compound, system, functional, remark, solution energy (against bulk Mo) [eV], solution energy (against a free Mo atom) [eV]
amorphous SiOₓ (x = 1.5) containing one interstitial Mo atom, "q = +1, midgap Fermi level, mean over the most stable site in each supercell", r²SCAN+rVV10 on r²SCAN geometries, not checked against measurements; the glass is a bond-switching model; the glass settled further in some cells, 4.06, -1.92